DFT results

We ran r²SCAN+rVV10 on the etch step (*NH)Si(CH3)3 + HF(g) + H2O(g) → *NH2 + H2O(g) + SiF(CH3)3(g) (HF breaking the last Si-N back bond, with H2O as the proton's relay) on α-cristobalite SiO2(101) with 4.9 single silanols per nm² (1.63 nm² cell) (remark: this method missed its lab check on barriers; a better way to the gas may need less) and found that its ΔE$_{overall}$ (maximum of later-state minus earlier-state energy, incl. desorption) is 1.24 eV. When the reaction O-H* + Ta(NtBu)(NEt2)3 → O-Ta(NtBu)(NEt2)2* + HNEt2 (first ligand exchange) on hydroxylated monoclinic ZrO2(001), with 7.5 bridging OH per nm² (1.07 nm² cell) is calculated with HSE06-D3(BJ)//r²SCAN+rVV10 (remark: r2SCAN+rVV10 missed its lab check on barriers; a lower path may exist; the path ends above the lowest product, and the step's own rise may be far lower), the ΔE‡_overall, largest rise from any state to a subsequent one, desorption step included is 0.77 eV. When the etch step *Hf + *OH + HF(g) + NH3(g) → *Hf-F + H2O(g) + NH3(g) (HF turning OH into H2O, with NH3 as the proton's relay) on amorphous HfO2 with 6.7 OH per nm² (1.19 nm² cell) is calculated with rev-vdW-DF2//r²SCAN+rVV10 (remark: not checked against measurements; a better way to the gas may need less; a higher saddle may lie on the way; one patch of a glass that a learned potential made; the saddle covers only a later part of the step), the max_(i<j) (E$_{j}$ − E$_{i}$) along the reaction path, including desorption is 1.85 eV. When the etch step *AlF2 + *O + HF(g) + HF(g) → *AlF2-F + *O-H + HF(g) (HF splitting its H-F bond over AlF2 and O, with a second HF as the proton's relay) on fluorine-terminated α-phase Al$_{2}$O$_{3}$(0001), terminal F 5.1 nm⁻², bridging F 5.1 nm⁻² (simulation cell of 1.37 nm²) is calculated with r²SCAN+rVV10 (remark: not checked against measurements; a barrierless path may exist; a better way to the gas may need less; a higher saddle may lie on the way; other bonds change too; the molecule first splits at other atoms; the saddle covers only a later part of the step), the ΔE$_{overall}$ (maximum of later-state minus earlier-state energy, incl. desorption) is 1.19 eV. We ran rev-vdW-DF2 on inward diffusion of P at the Si-terminated tetragonal MoSi2(112) surface (1.2 P atoms/nm², from its most stable site on the surface to that up to 2.15 Å deep) (remark: not checked against measurements; the saddle leads to a state with a displaced host atom) and found that its zero-point-exclusive overall barrier height is 4.35 eV and its ZPE correction to the activation energy is -0.01 eV. When outward diffusion of F at the Si-terminated ZrSi2(021) surface (axes c < a < b, the most weakly bound atom of an adsorbed layer of 4.9 F atoms/nm² (3 per cell), with the others left on the surface, from its most stable site 2.58 to 5.16 Å deep to that up to 2.58 Å deep) is calculated with RPBE on rescaled rev-vdW-DF2 geometries (remark: not checked against measurements; the saddle leads to a state with another adatom moved), the zero-point-exclusive overall barrier height is 0.37 eV. We ran rev-vdW-DF2//r²SCAN+rVV10 on the ligand transfer F* + SiCl3(CH3) → Cl* + SiFCl2(CH3), which hands Cl to a top Ga atom (originally bonded to 5 F) on GaF$_{3}$(01-12), fivefold site (surface area of 2.01 nm² per cell) (remark: r2SCAN+rVV10 missed its lab check on barriers; a more strongly bound state lies off this path; the ligand ends on another atom) and found that its max_(i<j) (E$_{j}$ − E$_{i}$) along the reaction path, including desorption is 0.44 eV. When the reaction Si-H* + AlH3(NMe3) → Si-AlH2(NMe3)* + H2 (ligand exchange on a hydrogen-ended surface) on Si(100)-(2×1), with one H on each dimer atom (1.18 nm² cell) is calculated with r²SCAN+rVV10 (remark: not checked against measurements; includes a rearrangement after desorption), the effective activation barrier E$_{eff}$ (maximum height of any state above any preceding state, desorption included) is 1.16 eV. We ran r²SCAN+rVV10 on rescaled rev-vdW-DF2 geometries on N out-diffusion at the Al-terminated θ-CuAl$_{2}$(001) surface (5.5 N/nm² adlayer (4/cell), weakest-bound atom, 2.15–5 Å deep → subsurface ≤ 2.15 Å deep, most stable site of each range, rest on the surface) (remark: not checked against measurements) and found that its zero-point-exclusive overall barrier height is 1.15 eV. When inward diffusion of B at the Al/Co-terminated CoAl(110) surface (1.5 B atoms/nm², from its most stable site on the surface to that up to 2.15 Å deep) is calculated with r²SCAN+rVV10 on rescaled rev-vdW-DF2 geometries (remark: not checked against measurements; the slab may have a lower magnetic state), the zero-point-exclusive overall barrier height is 1.91 eV. We ran RPBE//r²SCAN+rVV10 on the reaction O-Zr(C5H5)(NMe2)2* + H2O → O-Zr(C5H5)(NMe2)(OH)* + HNMe2 (co-reactant's ligand exchange; following O-H* + ZrCp(NMe2)3 → O-Zr(C5H5)(NMe2)2* + HNMe2; the grafted Zr is bonded to two O of the surface) on amorphous InGaZnO4 with 6.9 OH per nm² (1.16 nm² cell) (remark: r2SCAN+rVV10 missed its lab check on barriers; a higher saddle may lie on the way; a lower path may exist; one patch of a glass that a learned potential made; the path ends above the lowest product, and the step's own rise may be far lower; the saddle may be that of another motion) and found that its ΔE‡_overall, largest rise from any state to a subsequent one, desorption step included is 0.56 eV. We ran HSE06-D3(BJ)//r²SCAN+rVV10 on the reaction NH3(g) + C2H5* → NH2* + C2H6(g) (exchange with a surface group; the molecule's H atom bonds to the surface group's C atom, and the rest of the molecule stays on the surface) at a surface Ga atom on otherwise clean (11-20)-oriented GaN surface (H on an adjacent N, 1.14 nm² surface cell) (remark: not checked against measurements; the barrier may be largely the molecule's release from another site; the path ends above the lowest product, and the step's own rise may be far lower) and found that its ΔE‡_overall, largest rise from any state to a subsequent one, desorption step included is 2.25 eV. When outward diffusion of O at the TiN(100) surface (O adlayer at 5.6 at./nm² (4 at./cell), only the most weakly held atom starting below the surface, from its energetically preferred site within a depth of 2.15 Å to its preferred surface site) is calculated with r²SCAN+rVV10 on rescaled rev-vdW-DF2 geometries (remark: not checked against measurements; a host atom moved far off its site; a lower route may have been missed), the zero-point-exclusive overall barrier height is 0.35 eV. When the etch step (*N)2(*NH)SiH + HF(g) + HF(g) → (*N)(*NH)SiHF + *NH + HF(g) (HF breaking the Si-N back bond (to *N), with a second HF as the proton's relay) on β-Si$_{3}$N$_{4}$(0001) at 6.0 Si-H/nm² plus 6.0 NH/nm² (simulation cell of 1.50 nm²) is calculated with rev-vdW-DF2//r²SCAN+rVV10 (remark: r2SCAN+rVV10 missed its lab check on barriers; a better way to the gas may need less), the ΔE$_{overall}$ (maximum of later-state minus earlier-state energy, incl. desorption) is 1.06 eV. We ran r²SCAN+rVV10 on rescaled rev-vdW-DF2 geometries on near-surface O out-diffusion in Ti(0001) (O areal density 1.9 nm⁻², from the energetically preferred site 2.15–4.3 Å below the surface to that in the top 2.15 Å) (remark: the same calculation in rev-vdW-DF2 missed its lab check; magnetic, but relaxed without spin; a lower route may have been missed) and found that its zero-point-exclusive overall barrier height is 2.32 eV. When outward diffusion of O at the N-terminated ε-TaN(10-11) surface (4.8 O/nm² adlayer (4/cell), weakest-bound atom, 2.15–4.3 Å deep → subsurface ≤ 2.15 Å deep, most stable site of each range, rest on the surface) is calculated with r²SCAN+rVV10 on rescaled rev-vdW-DF2 geometries (remark: not checked against measurements; the saddle leads to a state with a displaced host atom), the zero-point-exclusive overall barrier height is 3.26 eV. When outward hopping of N at the Al termination of Al$_{3}$Ta(110) (N adlayer at 4.3 at./nm² (3 at./cell), only the most weakly held atom starting below the surface, from its energetically preferred site within a depth of 2.15 Å to its preferred surface site) is calculated with BEEF-vdW on rescaled rev-vdW-DF2 geometries (remark: not checked against measurements), the zero-point-exclusive overall barrier height is 1.02 eV. We ran ωB97M-V//r²SCAN+rVV10 on the ligand transfer F* + SiF3Cl → Cl* + SiF4, which hands Cl to a top Zn atom (originally bonded to 4 F and 1 O) on fluorinated ZnO(10-10) in the wurtzite structure, 11.9×10¹⁴ F/cm² (surface area of 1.34 nm² per cell) (remark: r2SCAN+rVV10 missed its lab check on barriers; a higher saddle may lie on the way; other bonds change too; the product has a lower form; the saddle covers only a later part of the step; the saddle may be that of another motion; the surface is metastable, as it has a lower form) and found that its max_(i<j) (E$_{j}$ − E$_{i}$) along the reaction path, including desorption is 1.02 eV. We ran rev-vdW-DF2//r²SCAN+rVV10 on the reaction O-H* + SnMe(NMe2)3 → O-SnMe(NMe2)2* + HNMe2 (first ligand exchange) on hydroxylated rutile SnO$_{2}$(110) with 4.7 on-top OH and 4.7 bridging OH per square nanometre (A = 1.29 nm² per surface cell) (remark: r2SCAN+rVV10 missed its lab check on barriers; no saddle was found; sensitive to the slab's thickness; the barrier from the intact adsorbed state is unknown) and found that its ΔE‡_overall, largest rise from any state to a subsequent one, desorption step included is 0.50 eV. We ran RPBE on rescaled rev-vdW-DF2 geometries on nitrogen in-diffusion at the stepped Mo(321) surface (most weakly bound atom of a 5.4 atoms/nm² N adlayer (3 per cell), the rest remaining adsorbed, from its most stable subsurface site within 2.15 Å of the surface to its most stable site at a depth of 2.15–4.3 Å) (remark: not checked against measurements) and found that its zero-point-exclusive overall barrier height is 1.56 eV. We ran HSE06-D3(BJ)//r²SCAN+rVV10 on the reaction O-H* + SnMe(NMe2)3 → O-SnMe(NMe2)2* + HNMe2 (first ligand exchange) on hydroxylated β-Ga$_{2}$O$_{3}$(010) with a terminal-OH coverage of 5.8 per nm² and a bridging-OH coverage of 5.8 per nm² (A = 1.37 nm² per surface cell) (remark: r2SCAN+rVV10 missed its lab check on barriers; a barrierless path may exist; the path ends above the lowest product, and the step's own rise may be far lower) and found that its ΔE‡_overall, largest rise from any state to a subsequent one, desorption step included is 0.97 eV. We ran rev-vdW-DF2 on inward diffusion of O at the Si-terminated PtSi(011) surface (axes b < a < c, 1.3 O atoms/nm², from its most stable site up to 2.37 Å deep to that 2.37 to 4.73 Å deep) (remark: not checked against measurements; metastable, as a structure with a displaced host atom lies lower) and found that its zero-point-exclusive overall barrier height is 1.20 eV, its ZPE correction to the activation energy is -0.03 eV and its kinetic prefactor (300 °C) is 7.1e+12 s⁻¹.